Calculated properties

Formula; Space group; Theory; Lattice parameter a [Å]; Length of lattice vector b [Å]; Length of lattice vector c [Å]
Nb10Ga3Sn3; No. 1; DFT-r2SCAN; 5.127; 7.898; 7.935